Simulation summary

Task: estimate the LDA result for KScTi2O6 (Amm2).
Answer: reciprocal of the direction-averaged inverse hole effective mass 1.689 mₑ